Simulation summary

compound, case, functional, remark, result
"intermediate in the aqueous cleavage of the Si-C bond of Si(OH)3-CH2Cl (a cluster model of a low-k film, as made or after a plasma) by water", "3 further explicit waters, in pure water, associative path; at this point: adduct", B3LYP-D4/C-PCM, -, Si-C distance (bond to the leaving group) 1.900 Å
gaseous Si(nPr)F2⁺, "singlet, cation of: difluoro(propyl)silicon", ωB97X-D3(BJ), -, Si-C distance (center to ligand) 1.813 Å; Si-F distance (center to ligand) 1.552 Å; smallest C-Si-F angle 122 degrees; largest C-Si-F angle 124 degrees; F-Si-F angle 113 degrees
gaseous SiMe2, name: dimethylsilicon, ωB97X-D3(BJ), -, Si-C distance (center to ligand) 1.896 Å; C-Si-C angle 98 degrees
the intermediate in the aqueous cleavage of the Si-C bond of Si(OSiH3)(OH)2-CH3 (a cluster model of a low-k organosilicate) by F⁻, "3 further explicit waters, etchant at 1 mol/L, associative path; at this point: adduct", B3LYP-D4/C-PCM, -, Si-C distance (bond to the leaving group) 1.876 Å; Si-F distance (new bond) 1.801 Å; angle between the new bond and the bond to the leaving group 90 degrees
gaseous Si(vinyl)F3⁻, "doublet, anion of: trifluoro(vinyl)silane", ωB97X-D3(BJ), the ion is at best metastable, Si-C distance (center to ligand) 1.751 Å; Si-F distance (center to ligand) 1.626 Å; smallest C-Si-F angle 113 degrees; largest C-Si-F angle 119 degrees; smallest F-Si-F angle 98 degrees; largest F-Si-F angle 103 degrees
third transition state in the aqueous cleavage of the Si-C bond of SiF3-CH(SiH3)2 (a cluster model of SiC or SiCO) by OH⁻, "3 further explicit waters, etchant at 1 mol/L, associative path; at this point: 4 H transfers", B3LYP-D4/C-PCM, -, Si-C distance (bond to the leaving group) 3.780 Å; magnitude of the imaginary frequency 403 cm-1
aqueous Si(OH)3-C≡CH, "dash indicates the target bond, before onset of attack", B3LYP-D4/C-PCM, -, Si-C distance (bond to the leaving group) 1.821 Å
intermediate in the aqueous cleavage of the Si-C bond of Si(OSiH3)3-CH3 (a cluster model of a low-k organosilicate) by OH⁻, "3 further explicit waters, etchant at 1 mol/L, associative path; at this point: adduct", B3LYP-D4/C-PCM, -, Si-C distance (bond to the leaving group) 1.877 Å
second intermediate in the aqueous cleavage of the Si-C bond of SiF3-CH3 (a cluster model of a low-k organosilicate) by water, "4 further explicit waters, in pure water, associative path; at this point: adduct", B3LYP-D4/C-PCM, -, Si-C distance (bond to the leaving group) 1.864 Å; Si-O distance (new bond) 1.686 Å; angle between the new bond and the bond to the leaving group 124 degrees
gaseous SiMe3(NEtMe), name: (ethylmethylamino)trimethylsilane, ωB97X-D3(BJ), -, Si-C distance (center to ligand) 1.878 Å; Si-N distance 1.733 Å; smallest C-Si-C angle 108 degrees; largest C-Si-C angle 110 degrees; smallest C-Si-N angle 109 degrees; largest C-Si-N angle 112 degrees
the intermediate in the aqueous cleavage of the Si-C bond of Si(OH)3-CH3 (a cluster model of a low-k organosilicate) by OH⁻, "3 further explicit waters, etchant at 1 mol/L, associative path; at this point: adduct", B3LYP-D4/C-PCM, -, Si-C distance (bond to the leaving group) 1.886 Å
transition state of the gas-phase reaction Ru(C2H5)Cp(CO)2 + Si(NH2)4 → Ru(NH2)Cp(CO)2 + Si(NH2)3(CH2CH3), singlet path; second reactant: a molecular model of an amino group; surface modeled: silicon nitride, ωB97X-D3(BJ), "another of the model's groups binds in the highest saddle, which may lie too low", Si-C distance (forming bond) 2.13 Å; Si-C Mayer bond order (forming bond) 0.81
gaseous SiMe2⁺, "doublet, cation of: dimethylsilicon", ωB97X-D3(BJ), -, Si-C distance (center to ligand) 1.835 Å; C-Si-C angle 120 degrees
"intermediate in the aqueous cleavage of the Si-C bond of Si(OH)3-CH=CH2 (a cluster model of a low-k film, as made or after a plasma) by HF", "3 further explicit waters, etchant at 1 mol/L, associative path; at this point: adduct", B3LYP-D4/C-PCM, -, Si-C distance (bond to the leaving group) 1.884 Å; Si-F distance (new bond) 1.776 Å; angle between the new bond and the bond to the leaving group 90 degrees
second intermediate in the aqueous cleavage of the Si-C bond of SiF3-CH3 (a cluster model of a low-k organosilicate) by NH2O⁻, "3 further explicit waters, etchant at 1 mol/L, associative path; at this point: adduct", B3LYP-D4/C-PCM, -, Si-C distance (bond to the leaving group) 1.917 Å
second transition state in the aqueous cleavage of the Si-C bond of Si(OH)3-CH3 (a cluster model of a low-k organosilicate) by OH⁻ with N(CH3)4⁺, "3 further explicit waters, etchant at 1 mol/L, its parts already together, associative path; at this point: Si-C breaks and H transfer", B3LYP-D4/C-PCM, -, Si-C distance (bond to the leaving group) 2.782 Å; magnitude of the imaginary frequency 306 cm-1
TS3 for Si–C bond cleavage in Si(NH2)3-CH2SiH3 (SiCN cluster model) by aqueous HF2⁻, "3 further explicit waters, etchant at 1 mol/L, associative path; at this point: Si-C breaks and H transfer", B3LYP-D4/C-PCM, -, Si-C distance (bond to the leaving group) 2.961 Å; magnitude of the imaginary frequency 240 cm-1
the transition state of the gas-phase ligand exchange Rh(CH2CHCH2)3 + SiH(CH3)3 → RhH(CH2CHCH2)2 + Si(CH2CHCH2)(CH3)3, singlet path, ωB97X-D3(BJ), -, Si-C distance (forming bond) 2.22 Å; Si-C Mayer bond order (forming bond) 0.55
the first transition state in the aqueous cleavage of the Si-C bond of Si(CH2SiH3)2F-CH2SiH3 (a cluster model of SiC or SiCO) by OH⁻, "3 further explicit waters, etchant at 1 mol/L, associative path; at this point: Si-O forms", B3LYP-D4/C-PCM, -, Si-C distance (bond to the leaving group) 1.869 Å; magnitude of the imaginary frequency 95 cm-1; Si-O distance (forming bond) 2.835 Å; angle between the forming bond and the bond to the leaving group 80 degrees
gaseous SiMe2(SMe)⁻, "singlet, anion of: (methanethiolato)dimethylsilicon", ωB97X-D3(BJ), -, Si-C distance (center to ligand) 1.942 Å; Si-S distance 2.244 Å; C-Si-C angle 98 degrees; C-Si-S angle 100 degrees
gaseous Si(nBu)Cl2⁻, "singlet, anion of: butyldichlorosilicon", ωB97X-D3(BJ), -, Si-C distance (center to ligand) 1.928 Å; Si-Cl distance (center to ligand) 2.219 Å; C-Si-Cl angle 95 degrees; Cl-Si-Cl angle 98 degrees
product complex in the Al(C2H5)2(SiH3) + SiH3CH2CH3 silylation channel of the gas-phase Al(C2H5)3 + Si2H6 reaction, singlet spin state, ωB97X-D3(BJ), -, Si-C distance (bond that the reaction forms) 1.86 Å; Si-C Mayer bond order (bond that the reaction forms) 1.09
transition state of the gas-phase reaction Hf(CH3O)(MeCp)2(CH3) + SiH(NH2)3 → HfH(CH3O)(MeCp)2 + Si(CH3)(NH2)3, singlet path; second reactant: a molecular model of a hydride on nitride; surface modeled: silicon nitride, ωB97X-D3(BJ), -, Si-C distance (forming bond) 1.99 Å; Si-C Mayer bond order (forming bond) 0.88
gaseous SiEt, name: ethylsilicon, ωB97X-D3(BJ), -, Si-C distance (center to ligand) 1.890 Å
transition state in the aqueous cleavage of the Si-C bond of Si(CH3)3-CH3 (a cluster model of a low-k organosilicate) by HF2⁻, "3 further explicit waters, etchant at 1 mol/L, direct path with no adduct; at this point: Si-F forms, Si-C breaks and H transfer", B3LYP-D4/C-PCM, -, Si-C distance (bond to the leaving group) 2.239 Å; magnitude of the imaginary frequency 866 cm-1; Si-F distance (forming bond) 1.956 Å; angle between the forming bond and the bond to the leaving group 179 degrees
gaseous SiMeCl2⁻, "singlet, anion of: dichloro(methyl)silicon", ωB97X-D3(BJ), -, Si-C distance 1.921 Å; Si-Cl distance (center to ligand) 2.217 Å; C-Si-Cl angle 95 degrees; Cl-Si-Cl angle 98 degrees
transition state in the aqueous cleavage of the Si-C bond of Si(CH2SiH3)2F-CH2SiH3 (a cluster model of SiC or SiCO) by HF2⁻, "3 further explicit waters, etchant at 1 mol/L, direct path with no adduct; at this point: Si-F forms, Si-C breaks and H transfer", B3LYP-D4/C-PCM, -, Si-C distance (bond to the leaving group) 2.075 Å; magnitude of the imaginary frequency 970 cm-1; Si-F distance (forming bond) 1.776 Å; angle between the forming bond and the bond to the leaving group 84 degrees
gaseous SiMe(OMe)⁺, "doublet, cation of: methoxo(methyl)silicon", ωB97X-D3(BJ), -, Si-C distance (center to ligand) 1.858 Å; Si-O distance 1.564 Å; C-Si-O angle 115 degrees
transition state for the gas-phase silylation reaction Co(CH2CHCH2)(CO)3 + Si2H6 → Co(SiH3)(CO)3 + SiH3CH2CHCH2, on the singlet potential energy surface, ωB97X-D3(BJ), -, Si-C distance (forming bond) 2.09 Å; Si-C Mayer bond order (forming bond) 0.66
the first transition state in the aqueous cleavage of the Si-C bond of Si(OH)3-CH2SiH3 (a cluster model of SiC or SiCO) by OH⁻, "4 further explicit waters, etchant at 1 mol/L, associative path; at this point: Si-O forms and H transfer", B3LYP-D4/C-PCM, -, Si-C distance (bond to the leaving group) 1.862 Å; magnitude of the imaginary frequency 196 cm-1; Si-O distance (forming bond) 2.327 Å; angle between the forming bond and the bond to the leaving group 86 degrees
the intermediate in the aqueous cleavage of the Si-C bond of Si(CH2SiH3)(OH)2-CH2SiH3 (a cluster model of SiC or SiCO) by OH⁻, "3 further explicit waters, etchant at 1 mol/L, associative path; at this point: adduct", B3LYP-D4/C-PCM, -, Si-C distance (bond to the leaving group) 1.894 Å
gaseous Si(iPr)(OMe)3, -, PBE0-D3(BJ), -, Si-C distance (centre to ligand) 1.861 Å; shortest Si-O distance (centre to ligand) 1.631 Å; longest Si-O distance (centre to ligand) 1.643 Å; intrinsic atomic orbital charge on the central Si 1.68 e; Bader charge on the central Si 3.16 e